Simulation summary

## vapor-phase ligand metathesis of IrF6 with BH3 giving IrHF5 and BH2F
r2SCAN-D4 on a saddle from the learned potential OrbMol-v2 results
remark: not checked against measurements; DFT didn't confirm this saddle; strong spin-orbit coupling is left out
transition-state electronic energy relative to the separated reactants (quartet path, step 1 of 2): 28.9 kJ/mol

## amorphous SiO2 with 4.1 OH per nm², band of the Si-O stretch of OH bonded to Hf and Si (mixed with the motion of the slab's own bonds; one mode per cell) at the reacting site before the step O-H* + (O)2HfCl2* → (O)3HfCl* + HCl (earlier: HfCl4 binds at O-H and loses Cl as HCl, then the grafted group loses Cl as HCl to another O-H), 1.5 nm² cell
DFT-PBEsol results
remark: not checked against measurements; one small patch, and a learned potential made the glass; rough, from few k-points
IR intensity per cell summed over both in-plane directions: 350 km/mol

## low-density a-InGaZnO4 (5.53 g/cm³) with interstitial H, mean value over the sites
HISS + transition-state theory with r2SCAN prefactors results
remark: a learned potential made the glass; not checked against measurements; only 10 of 32 sites gave a value; in r2SCAN it would probably ionise first at some sites; a larger cell would probably lower r2SCAN's barrier at some sites
log10(k/s⁻¹) for the lowest-barrier M–H → hydroxyl conversion at 100 °C, q = -1: -3.8
log10(k/s⁻¹) for the lowest-barrier M–H → hydroxyl conversion at 250 °C, q = -1: 1.1
log10(k/s⁻¹) for the lowest-barrier M–H → hydroxyl conversion at 400 °C, q = -1: 3.8

## polar orthorhombic (Pca21) ZrO2 with Lu on 6.25% of the cation sites and Ta on 6.25% of the cation sites, stress-free, one quasi-random Zr28Lu2Ta2O64 cell, uniform polarization reversal with oxygen crossing the cation planes, through Pbcm
DFT (LDA) results
remark: not checked against measurements
energy barrier for polarization reversal: 131.1 meV per formula unit
E_reversed − E_initial (dopants fixed in place): -0.3 meV per formula unit
spontaneous polarisation along c, taken as half the switched charge: 66.2 μC/cm²

## Hf(NMe2)4 adsorbed on aminated monoclinic HfO2(001), with 3.8 bridging NH2 and 3.8 bridging OH per nm², coverage 0.95 per nm², reacted: HfC8H25N4 (with H from the surface, on N and O)
rev-vdW-DF2//r2SCAN+rVV10 results
remark: not checked against measurements; the surface is metastable, as it has a lower form; other products may be lower
ΔE_ads, reactive, from the gas phase (exothermic < 0): -1.56 eV

## Mn5Si3-type Si3Zr5 (space group P6_3/mcm)
r2SCAN+rVV10//rev-vdW-DF2 results
heat of formation at 298 K from harmonic phonons: -0.893 eV per atom

## Ca5Ir (space group Pnma), r2SCAN cell and atomic positions, with b > a > c
r2SCAN + SOC results
ballistic-limit conductance per cross-sectional area, current crossing the (111) plane: 0.234 ×10¹⁵ S/m²

## interstitial O in amorphous In-Zn-O with an In/Zn atomic ratio of 1/2, mean over sites, Fermi level at the conduction band minimum, against ½O2
HSE06 (relaxed in HSE06) results
remark: a learned potential made the glass; not checked against measurements, and a related check on crystals missed
E_f (q = 0): 0.75 eV
E_f (q = -1): 0.51 eV
E_f (q = -2): -0.60 eV